Calculated properties

According to DFT (r2SCAN), HfScNbB6 [P-6m2] has a density of states N(E) averaged over approximately EF ± 0.4 eV of 0.110 states/eV per atom, a VRH shear modulus G of 248.1 GPa, a Young's modulus E in the Hill approximation of 561.0 GPa, an energy of mixing ΔE_mix (reference states: Sc2NbB6 and Hf2NbB6, both in space group P6/mmm) of -32.64 meV per atom, a Poisson's ratio νH in the Hill approximation of 0.131 and a polycrystalline longitudinal sound velocity of 8.930 km s⁻¹.
According to DFT (PBEsol), a (100)-oriented surface of Sn2GeSi2 [C2/m] (H-terminated 10.4 Å slab) has an EA of 3.99 eV.
At the hybrid DFT (HSE06) level, the (110) surface of Mn2Ta2O7 [C2/m] (10.5 Å film) (remark: not the ground state) shows a theoretical bandgap energy of 4.15 eV.
At the DFT (PBEsol) level, a substitutional selenium impurity at the oxygen site (Se_O) (next to 1 Nb and 2 Sc) in wolframite-type NbScO4 (1 out of 16) shows a substitutional energy of 5.33 eV.
According to BEEF-vdW, a (110)-oriented surface of AlZnCuPd [F-43m] (6.3 Å thick film) (remark: doubtful: the k-mesh, or the interpolation on it, may be too coarse) has a density of states N(E) averaged over approximately EF ± 0.2 eV of 0.350 states/eV per atom.
At the DFT (r2SCAN) level, a (110)-oriented surface of MnMg13 [C2/m] (14.2 Å thick film) (remark: not the ground state) shows a workfunction of 3.77 eV.
At the DFT (PBEsol) level, a (100)-oriented surface of Cu2Y2Mg [P4/mbm] (7.6 Å thick film) (remark: doubtful) shows a density of states N(E) averaged over approximately EF ± 0.2 eV of 0.773 states/eV per atom.
At the r2SCAN+rVV10 level, a substitutional manganese impurity at the vanadium site (Mn_V) (site 2 of 3) in V2Se3 [Cm] (1 out of 12) shows a net magnetic moment of the simulation cell (spin only) of 26 Bohr magnetons and a maximum spin magnetic moment on a single atom of 4.334 Bohr magnetons.